Computed values

Cd4S2SeTe (R3m), neutral missing Te atom (v_{Te}), 32 atoms per supercell by PBE → calculated largest energy gap near the Fermi level 0.557 eV, calculated electronic gap between occupied and empty levels 0.557 eV
ordered AlAs0.5Sb0.5 (P3m1), P-for-As substitution (P_{As}), 1-in-9 replacement by PBEsol0 → calculated largest energy gap near the Fermi level 1.758 eV, calculated electronic gap between occupied and empty levels 1.758 eV
As2Te3 (arsenic tritelluride) (C2/m) by PBE+D3 (remark: doubtful: the k-points may have missed a band edge, or a crossing of bands) → calculated largest energy gap near the Fermi level 0.372 eV, calculated electronic gap between occupied and empty levels 0.372 eV; vs observed: band gap = 1.0 eV (monoclinic, 0 K)
Si2SnGeO8 (Cmm2), neutral missing O atom (v_{O}) (next to 1 Ge, 1 Si and 1 Sn), 24 atoms per supercell by HSE03 → calculated largest energy gap near the Fermi level 2.895 eV, calculated electronic gap between occupied and empty levels 2.895 eV
GaB2N3 (Imm2), S-for-N substitution (S_{N}) (3-fold site), 1-in-15 replacement by PBEsol → calculated largest energy gap near the Fermi level 1.997 eV, calculated electronic gap between occupied and empty levels 0.000 eV
InAl2P3 (P3m1) by WC → calculated largest energy gap near the Fermi level 1.161 eV, calculated electronic gap between occupied and empty levels 1.161 eV
ScLuAl2O6 (P-3m1) by PBEsol → calculated largest energy gap near the Fermi level 3.856 eV, calculated electronic gap between occupied and empty levels 3.856 eV
zinc-blende gallium(III) arsenide (F-43m), neutral Ga antisite on the As site (Ga_{As}), 32 atoms per supercell by RPBE (remark: doubtful: the moment doesn't fit the electron count, so bands are partly filled on this k-mesh) → calculated largest energy gap near the Fermi level 0.216 eV, calculated electronic gap between occupied and empty levels 0.000 eV; vs observed: undoped GaAs (F-43m): band gap = 1.5 eV (0 K)